AuBi3Fe (space group P21/m, monoclinic) by r²SCAN → Fe-site bond length averaged over the 9 nearest neighbours 2.775 angstrom